DFT results

At the PBEsol+U level, clinopyroxene MnGeO3 (alternating spin-up and spin-down (001) planes) shows a magnetic moment of 0.00 μB per atom.